{"compound": "orthorhombic Mg3CdO4", "space_group": "Cmmm", "method": "LDA", "average ε∞": 3.821, "n_avg (long-wavelength limit, mean over directions)": 1.955}
{"compound": "Mg3ZnSn2O8", "space_group": "P-3m1", "method": "r²SCAN", "remark": "doubtful", "hole effective mass mh* harmonically averaged over directions [m_e]": 1.620}